Computed values

Within r²SCAN+rVV10, the (0001) face of ZnGa2S4 in No. 164 is found to have a specific surface energy of 0.13 J/m2.
Within r²SCAN, the (010) face of Ag2GeSeS2 in No. 9 is found to have a specific surface energy of 0.26 J/m2.
The (110) face of Y4Ir7Ga6 in No. 229 was studied in r²SCAN, where its specific surface energy equals 1.71 J/m2.
Within r²SCAN, the (20-21) surface of MgMn2Sb2 in P-3m1 is found to have a specific surface energy of 0.60 J/m2.
Within GGA-PBEsol, the (101) face of Sc5Ge4 in No. 62 is found to have a specific surface energy of 1.37 J/m2.
The (011) face of Nb13In3 in No. 38 was studied in r²SCAN, where its specific surface energy equals 1.67 J/m2.
Within r²SCAN+rVV10, the (100) face of Ca2V2O7 in No. 2 is found to have a specific surface energy of 0.67 J/m2.
The (11-2) face of Sr5Ge2N6 in No. 15 was studied in r²SCAN, where its specific surface energy equals 0.82 J/m2.
Within r²SCAN, the (20-23) face of InHf3N2 in No. 194 is found to have a specific surface energy of 1.78 J/m2.
The (105) surface of Zn2SiTe4 in I-4 was studied in r²SCAN+rVV10, where its specific surface energy equals 0.56 J/m2.
Within r²SCAN, the (02-21) face of ferroelectric LiNbO3 in No. 161 is found to have a specific surface energy of 1.17 J/m2.
Within r²SCAN, the (11-2) surface of Zr2NbC in C2/m is found to have a specific surface energy of 1.41 J/m2.
The (21-30) face of Sc6ZnTe2 in No. 189 was studied in LDA, where its specific surface energy equals 1.24 J/m2.
The (103) face of ThCo2B2 in No. 139 (NSP calculation) was studied in r²SCAN, where its specific surface energy equals 2.18 J/m2.
The (110) face of Bi3Se2S2 in No. 12 was studied in r²SCAN+rVV10, where its specific surface energy equals 0.15 J/m2.
Within r²SCAN+D4, the (023) face of LaS5 in No. 63 is found to have a specific surface energy of 0.03 J/m2.
Within r²SCAN+rVV10, the (010) face of Na3HgBi in No. 11 is found to have a specific surface energy of 0.45 J/m2.
Within r²SCAN, the (100) face of kesterite Cu2ZnGeS4 is found to have a specific surface energy of 0.75 J/m2.
Within r²SCAN, the (111) face of antifluorite Na2O is found to have a specific surface energy of 0.42 J/m2.
Within r²SCAN, the (001) face of Cu2ZnSiTe2S2 in No. 5 is found to have a specific surface energy of 0.44 J/m2.
Within r²SCAN+rVV10, the (100) face of L21 TbCu2In is found to have a specific surface energy of 1.59 J/m2.
The (102) face of SrCaPb in No. 62 was studied in r²SCAN, where its specific surface energy equals 0.69 J/m2.
The (107) surface of Pd4Cu3Al2 in I4/mmm was studied in r²SCAN, where its specific surface energy equals 1.63 J/m2.
Within r²SCAN, the (210) face of Nb5Te4 in No. 87 is found to have a specific surface energy of 0.38 J/m2.
Within r²SCAN, the (110) face of Tm3InN in No. 221 is found to have a specific surface energy of 1.56 J/m2.
The (100) face of Cd4ZnO5 in No. 36 was studied in r²SCAN, where its specific surface energy equals 0.99 J/m2.
The (110) face of monoclinic MnGeO3 was studied in r²SCAN+U, where its specific surface energy equals 0.76 J/m2.
Within r²SCAN, the (001) face of LiMgAg4 in No. 12 is found to have a specific surface energy of 0.91 J/m2.
The (101) face of AgCdGaTe3 in No. 9 was studied in r²SCAN+rVV10, where its specific surface energy equals 0.38 J/m2.
Within r²SCAN, the (0001) face of InGeSe3 in No. 162 is found to have a specific surface energy of 0.03 J/m2.
The (100) surface of SrRh2Al10 in Cmcm was studied in r²SCAN, where its specific surface energy equals 1.08 J/m2.
Within GGA-PBEsol, the (111) face of Fe4CoGe in No. 123 is found to have a specific surface energy of 2.35 J/m2.